Simulation summary

SnS, doped with 10^19.05 cm⁻³ Na, grown at 350 °C with anion share 1 by VASP (PBEsol with hybrid band edges) (remark: in holes, at the solubility limit) → log10 of the doping limit per cubic centimeter 19.86
LaPdGe (Imm2) by r2SCAN meta-GGA → average volume per atom 21.9 Å³/atom
Ni9Sn2Bi2 (I4mm) by r2SCAN meta-GGA (remark: the magnetic order is undecided) → net magnetization 0.01 Bohr magnetons per atom
Li2PdCl6 (P-1), (001) surface by DD-RSH-CAM, with the vacuum from r2SCAN+rVV10 → DD-RSH-CAM ionization potential 9.54 eV, electron affinity χ calculated with DD-RSH-CAM 5.75 eV
rock-salt strontium sulfide (Fm-3m) by HSE06 hybrid DFT → calculated minimum direct band gap 3.99 eV [observed: smallest direct gap 4.83 eV (NaCl structure, 2 K, at X)]
AcSb (Fm-3m) by DFT (PBE) → net magnetization 0.00 Bohr magnetons per atom
BaPbTe2 (R-3m), (0001) surface plane by r2SCAN+rVV10 → E_surf 0.45 J/m^2
BaNdAgS3 (Cmcm) by r2SCAN+rVV10 (remark: 4f moments left out) → net magnetization 0.00 Bohr magnetons per atom